Calculated properties

Compound & Space group & Case & Theory & E$_{vac}$ − E$_F$ [eV] \\
\hline
monoclinic BaGa$_2$GeIn & C2 & (100) slab, 9.7 Å thick film & AM05 & 3.24 \\
YScAuAg & - & (110) film, about 10 Å thick & r²SCAN & 3.46 \\
monoclinic Fe$_2$Si$_4$Zr$_3$ & C2/m & (010) slab, 7.8 Å thick film & r²SCAN & 4.27 \\
trigonal AsS$_2$Sc$_3$ & P$\bar{3}$m1 & (10$\bar{1}$0) slab, 12.9 Å thick film & r²SCAN+SOC & 3.61 \\